| Formula | System | Method | Surface formation energy [J/m²] |
|---|---|---|---|
| bcc barium(100) surface | outermost layer Ba, subsurface Ba | DFT (r2SCAN) | 0.34 |